Computed values

Y₂S₂Te (space group Immm) by r2SCANh+SOC → calculated electronic band gap 2.65 eV
Cs2PbZn2Se3S (space group Cm) by OFR2 → calculated electronic band gap 1.54 eV
SnWMoS₆ (space group Cm) by DD-PBE0 → calculated electronic band gap 0.70 eV
GaAl₂P₂Sb (space group I4̄m2), under 3 GPa pressure by TASK → calculated electronic band gap 1.68 eV
hexagonal ZrO (space group P-62m), +0.8% uniaxial strain along [1-100] by LDA → calculated electronic band gap 0.00 eV
AgCuZnSiSe₄ (space group I4̄), +0.5% equibiaxial strain in (100) by r2SCAN+SOC → calculated electronic band gap 0.67 eV
ordered ZnSe₀.₂₅S₀.₅Te₀.₂₅ (space group Cm), uniaxial strain ε = +1.2% along [100] by HSE → calculated electronic band gap 1.64 eV
In2Ge2O7 (space group P21/c) by DD-r2SCANH → calculated electronic band gap 5.17 eV [observed: In2Ge2O7 (C2/m): band gap = 4.43 eV]
AgGaP₂Se₂S₄ (space group P1) by HSE06+D3(BJ) → calculated electronic band gap 1.79 eV
Sr2P (space group R-3m) by HISS → calculated electronic band gap 0.00 eV
CuF₃ (space group R3̄c), -1.2% equibiaxial strain in (101̄0) by PBEsol+DMFT → calculated electronic band gap 4.13 eV
wurtzite BeO (space group P63mc), +3.6% uniaxial strain along [1-100], other dimensions held by revM11 → calculated electronic band gap 15.24 eV [observed: unstrained BeO (P63mc): band gap = 10.6 eV]